Computed values

Crystal	Space group	Method	N(EF) including spin-orbit coupling [per eV per atom]
terbium nickel antimonide (TbNiSb₂)	P4/nmm	DFT (r2SCAN)	0.55
Mg-Ru-Ir-Sn compound Mg₃RuIr₂Sn₃	P6̄2m	DFT (r2SCAN)	0.45